Computed values

MACE-MPA-0 (machine-learned potential) gives a 2D sheet of NbS₄Sn [P2/m, monoclinic] (1L nanosheet) (remark: doubtful: it includes the strain energy of another functional's geometry) a formation energy of -0.61 eV/atom. r2SCAN meta-GGA gives Cs4BiNbBr4Cl8 [C2/m] a formation energy of -1.77 eV/atom. MACE-MPA-0 (machine-learned potential) gives AlCu₂Ga₂InO₈ [Pm, monoclinic] a formation energy of -1.67 eV/atom. r2SCAN meta-GGA gives Hf₃Sb [P6₃/mmc, hexagonal] (remark: doubtful: it includes the strain energy of another functional's geometry) a formation energy of -0.25 eV/atom. DFT (PBEsol) gives GeNiPtSi [Pmn2₁, orthorhombic] a formation energy of -0.54 eV/atom. AM05 predicts that Ge₄Si₃Sn [P-43m, cubic] has a formation energy of 0.06 eV/atom. DFT (PBE) predicts that Pt2Ni5 [R-3m] (remark: doubtful: it includes the strain energy of another functional's geometry) has a formation energy of 0.03 eV/atom. DFT (PBE) gives AuAl [P21/m] a formation energy of -0.41 eV/atom. As measured, AuAl (phase not stated) has a formation enthalpy of -0.401 eV/atom (assumed ordered). DFT-LDA gives a 2D sheet of PtTe [R-3m, rhombohedral] (1L nanosheet) (remark: doubtful: it includes the strain energy of another functional's geometry) a formation energy of -0.21 eV/atom. RPBE predicts that NaLiTaNbO6 [R3] (remark: doubtful: it includes the strain energy of another functional's geometry) has a formation energy of -2.48 eV/atom. DFT-LDA predicts that CdSnTe₂ [R-3m, rhombohedral] has a formation energy of -0.27 eV/atom. DFT-LDA predicts that Co₂NiRh [Pmm2, orthorhombic] (remark: doubtful: it includes the strain energy of another functional's geometry) has a formation energy of 0.10 eV/atom. r2SCAN meta-GGA gives AlGaIn₂O₆ [R3, rhombohedral] a formation energy of -2.22 eV/atom. DFT (PBE) gives Cs₃H₄Rb [Pm-3m, cubic] (remark: doubtful: it includes the strain energy of another functional's geometry) a formation energy of -0.15 eV/atom. PET-OMAD-S+D3(BJ) (machine-learned potential) predicts that MoSe₄W [Pmmn, orthorhombic] has a formation energy of -0.64 eV/atom. AM05 gives CoCu [C2/m, monoclinic] (remark: doubtful: it includes the strain energy of another functional's geometry) a formation energy of 0.15 eV/atom.